Calculated properties

Crystal	Case	Theory	Remark	Result
pair of neutral B and S atoms in vacuum	lowest electronic state found, relative to the separate atoms	scalar-relativistic r2SCAN	not checked against measurements	potential energy of interaction with the atoms 1.3 Å apart -2.603 eV; potential energy of interaction with the atoms 1.4 Å apart -4.830 eV
an isolated pair of neutral Mg and Rh atoms	lowest electronic state found, relative to the separate atoms	scalar-relativistic PBE0	not checked against measurements	potential energy of interaction with the atoms 0.5 Å apart 1041.1 eV; potential energy of interaction with the atoms 0.6 Å apart 587.4 eV; potential energy of interaction with the atoms 0.7 Å apart 354.5 eV; potential energy of interaction with the atoms 0.8 Å apart 222.1 eV; potential energy of interaction with the atoms 0.9 Å apart 141.4 eV; potential energy of interaction with the atoms 1 Å apart 89.67 eV
pair of neutral F and Hg atoms in vacuum	lowest electronic state found, relative to the separate atoms	scalar-relativistic r2SCAN	not checked against measurements	potential energy of interaction with the atoms 0.6 Å apart 610.7 eV; potential energy of interaction with the atoms 0.7 Å apart 354.0 eV; potential energy of interaction with the atoms 0.8 Å apart 213.1 eV; potential energy of interaction with the atoms 0.9 Å apart 131.2 eV; potential energy of interaction with the atoms 1 Å apart 81.37 eV; potential energy of interaction with the atoms 1.1 Å apart 50.27 eV
pair of neutral I and Pt atoms in vacuum	lowest electronic state found, relative to the separate atoms	scalar-relativistic CCSD(T)	not checked against measurements	potential energy of interaction with the atoms 1.1 Å apart 216.8 eV
an isolated pair of neutral As and Pd atoms	lowest electronic state found, relative to the separate atoms	scalar-relativistic r2SCAN	not checked against measurements	potential energy of interaction with the atoms 1.3 Å apart 38.14 eV; potential energy of interaction with the atoms 1.4 Å apart 22.70 eV; potential energy of interaction with the atoms 1.5 Å apart 12.99 eV; potential energy of interaction with the atoms 1.6 Å apart 6.787 eV; potential energy of interaction with the atoms 1.8 Å apart 0.491 eV; potential energy of interaction with the atoms 2 Å apart -1.723 eV
pair of neutral He and Kr atoms in vacuum	lowest electronic state found, relative to the separate atoms	scalar-relativistic r2SCAN	this method missed its lab check on noble gases' repulsion below 80 eV	potential energy of interaction with the atoms 1.3 Å apart 10.23 eV; potential energy of interaction with the atoms 1.4 Å apart 7.487 eV; potential energy of interaction with the atoms 1.5 Å apart 5.438 eV; potential energy of interaction with the atoms 1.6 Å apart 3.922 eV; potential energy of interaction with the atoms 1.8 Å apart 2.003 eV; potential energy of interaction with the atoms 2 Å apart 1.002 eV
pair of neutral Fe and Nb atoms in vacuum	lowest electronic state found, relative to the separate atoms	scalar-relativistic PBE0	not checked against measurements	potential energy of interaction with the atoms 1.2 Å apart 30.37 eV; potential energy of interaction with the atoms 1.3 Å apart 16.12 eV; potential energy of interaction with the atoms 1.4 Å apart 7.746 eV; potential energy of interaction with the atoms 1.5 Å apart 3.136 eV; potential energy of interaction with the atoms 1.6 Å apart 0.782 eV; potential energy of interaction with the atoms 1.8 Å apart -1.099 eV
pair of neutral Rb and I atoms in vacuum	lowest electronic state found, relative to the separate atoms	scalar-relativistic MP2	not checked against measurements	potential energy of interaction with the atoms 0.9 Å apart 385.3 eV; potential energy of interaction with the atoms 1 Å apart 256.3 eV; potential energy of interaction with the atoms 1.1 Å apart 176.4 eV; potential energy of interaction with the atoms 1.2 Å apart 123.7 eV; potential energy of interaction with the atoms 1.3 Å apart 87.18 eV; potential energy of interaction with the atoms 1.4 Å apart 61.35 eV
pair of neutral Xe and Pb atoms in vacuum	lowest electronic state found, relative to the separate atoms	scalar-relativistic PBE0	not checked against measurements; lacks spin-orbit coupling, which matters here	potential energy of interaction with the atoms 2 Å apart 9.988 eV; potential energy of interaction with the atoms 2.2 Å apart 4.908 eV; potential energy of interaction with the atoms 2.4 Å apart 2.299 eV; potential energy of interaction with the atoms 2.6 Å apart 0.981 eV; potential energy of interaction with the atoms 2.8 Å apart 0.341 eV; potential energy of interaction with the atoms 3 Å apart 0.052 eV
an isolated pair of neutral Cu and I atoms	lowest electronic state found, relative to the separate atoms	scalar-relativistic CCSD(T)	not checked against measurements	potential energy of interaction with the atoms 0.3 Å apart 9367.5 eV; potential energy of interaction with the atoms 0.5 Å apart 2239.3 eV; potential energy of interaction with the atoms 0.6 Å apart 1220.3 eV; potential energy of interaction with the atoms 0.8 Å apart 438.4 eV; potential energy of interaction with the atoms 0.9 Å apart 264.5 eV; potential energy of interaction with the atoms 1 Å apart 159.8 eV
isolated neutral S–S atom pair	lowest electronic state found, relative to the separate atoms	scalar-relativistic PBE0	not checked against measurements	potential energy of interaction with the atoms 0.15 Å apart 9256.5 eV; potential energy of interaction with the atoms 0.2 Å apart 5338.9 eV; potential energy of interaction with the atoms 0.25 Å apart 3355.8 eV; potential energy of interaction with the atoms 0.3 Å apart 2277.8 eV; potential energy of interaction with the atoms 0.35 Å apart 1656.7 eV; potential energy of interaction with the atoms 0.4 Å apart 1203.7 eV
an isolated pair of neutral Fe and Sb atoms	lowest electronic state found, relative to the separate atoms	scalar-relativistic LDA	not checked against measurements	potential energy of interaction with the atoms 1.3 Å apart 39.10 eV; potential energy of interaction with the atoms 1.4 Å apart 24.36 eV; potential energy of interaction with the atoms 1.5 Å apart 14.35 eV; potential energy of interaction with the atoms 1.6 Å apart 7.648 eV; potential energy of interaction with the atoms 1.8 Å apart 0.622 eV; potential energy of interaction with the atoms 2 Å apart -2.031 eV
isolated neutral Xe–Xe atom pair	lowest electronic state found, relative to the separate atoms	scalar-relativistic r2SCAN	this method missed its lab check on noble gases' repulsion below 80 eV	potential energy of interaction with the atoms 1.4 Å apart 93.33 eV; potential energy of interaction with the atoms 1.5 Å apart 69.11 eV; potential energy of interaction with the atoms 1.6 Å apart 51.95 eV; potential energy of interaction with the atoms 1.8 Å apart 30.19 eV; potential energy of interaction with the atoms 2 Å apart 17.60 eV; potential energy of interaction with the atoms 2.2 Å apart 10.21 eV
pair of neutral Ne and W atoms in vacuum	lowest electronic state found, relative to the separate atoms	scalar-relativistic LDA	not checked against measurements	potential energy of interaction with the atoms 0.6 Å apart 582.4 eV; potential energy of interaction with the atoms 0.7 Å apart 326.8 eV
pair of neutral Nb and Rh atoms in vacuum	lowest electronic state found, relative to the separate atoms	scalar-relativistic Hartree-Fock	not checked against measurements	potential energy of interaction with the atoms 0.3 Å apart 10914.6 eV; potential energy of interaction with the atoms 0.35 Å apart 7469.7 eV; potential energy of interaction with the atoms 0.4 Å apart 5242.7 eV; potential energy of interaction with the atoms 0.45 Å apart 3685.6 eV; potential energy of interaction with the atoms 0.5 Å apart 2672.8 eV; potential energy of interaction with the atoms 0.6 Å apart 1518.5 eV
pair of neutral Ca and Lu atoms in vacuum	lowest electronic state found, relative to the separate atoms	scalar-relativistic Hartree-Fock	not checked against measurements	potential energy of interaction with the atoms 1.3 Å apart 48.26 eV; potential energy of interaction with the atoms 1.4 Å apart 34.54 eV; potential energy of interaction with the atoms 1.5 Å apart 25.03 eV; potential energy of interaction with the atoms 1.6 Å apart 18.16 eV; potential energy of interaction with the atoms 1.8 Å apart 9.870 eV; potential energy of interaction with the atoms 2 Å apart 5.611 eV
an isolated pair of neutral Be and Xe atoms	lowest electronic state found, relative to the separate atoms	scalar-relativistic LDA	not checked against measurements	potential energy of interaction with the atoms 0.9 Å apart 83.54 eV; potential energy of interaction with the atoms 1 Å apart 58.41 eV; potential energy of interaction with the atoms 1.1 Å apart 41.07 eV; potential energy of interaction with the atoms 1.2 Å apart 28.82 eV; potential energy of interaction with the atoms 1.3 Å apart 20.17 eV; potential energy of interaction with the atoms 1.4 Å apart 14.12 eV
pair of neutral Ni and Ag atoms in vacuum	lowest electronic state found, relative to the separate atoms	scalar-relativistic MP2	not checked against measurements	potential energy of interaction with the atoms 1.6 Å apart 7.434 eV; potential energy of interaction with the atoms 1.8 Å apart 1.601 eV; potential energy of interaction with the atoms 2 Å apart -0.845 eV; potential energy of interaction with the atoms 2.2 Å apart -1.724 eV
isolated neutral W–W atom pair	lowest electronic state found, relative to the separate atoms	scalar-relativistic LDA	not checked against measurements; lacks spin-orbit coupling, which matters here	potential energy of interaction with the atoms 1.8 Å apart -5.511 eV; potential energy of interaction with the atoms 2 Å apart -6.902 eV
pair of neutral O and Ag atoms in vacuum	lowest electronic state found, relative to the separate atoms	scalar-relativistic CCSD(T)	not checked against measurements	potential energy of interaction with the atoms 0.2 Å apart 7136.7 eV; potential energy of interaction with the atoms 0.25 Å apart 4427.7 eV; potential energy of interaction with the atoms 0.3 Å apart 2886.1 eV; potential energy of interaction with the atoms 0.35 Å apart 1975.7 eV; potential energy of interaction with the atoms 0.4 Å apart 1411.1 eV; potential energy of interaction with the atoms 0.45 Å apart 1033.8 eV
an isolated pair of neutral Li and Rh atoms	lowest electronic state found, relative to the separate atoms	scalar-relativistic PBE0	not checked against measurements	potential energy of interaction with the atoms 0.8 Å apart 59.15 eV; potential energy of interaction with the atoms 0.9 Å apart 35.46 eV; potential energy of interaction with the atoms 1 Å apart 21.10 eV; potential energy of interaction with the atoms 1.1 Å apart 12.50 eV; potential energy of interaction with the atoms 1.2 Å apart 7.421 eV; potential energy of interaction with the atoms 1.3 Å apart 4.446 eV
pair of neutral Ar and Cs atoms in vacuum	lowest electronic state found, relative to the separate atoms	scalar-relativistic ωB97M-V	not checked against measurements	potential energy of interaction with the atoms 2 Å apart 8.162 eV; potential energy of interaction with the atoms 2.2 Å apart 4.366 eV; potential energy of interaction with the atoms 2.4 Å apart 2.283 eV; potential energy of interaction with the atoms 2.6 Å apart 1.166 eV; potential energy of interaction with the atoms 2.8 Å apart 0.583 eV; potential energy of interaction with the atoms 3 Å apart 0.288 eV
pair of neutral Kr and Sr atoms in vacuum	lowest electronic state found, relative to the separate atoms	scalar-relativistic PBE0	not checked against measurements	potential energy of interaction with the atoms 3.5 Å apart 0.143 eV; potential energy of interaction with the atoms 3.75 Å apart 0.081 eV; potential energy of interaction with the atoms 4 Å apart 0.042 eV
pair of neutral O and Ca atoms in vacuum	lowest electronic state found, relative to the separate atoms	scalar-relativistic LDA	not checked against measurements	potential energy of interaction with the atoms 0.35 Å apart 1023.0 eV; potential energy of interaction with the atoms 0.4 Å apart 744.8 eV; potential energy of interaction with the atoms 0.45 Å apart 558.9 eV; potential energy of interaction with the atoms 0.5 Å apart 422.0 eV; potential energy of interaction with the atoms 0.6 Å apart 233.5 eV; potential energy of interaction with the atoms 0.7 Å apart 127.0 eV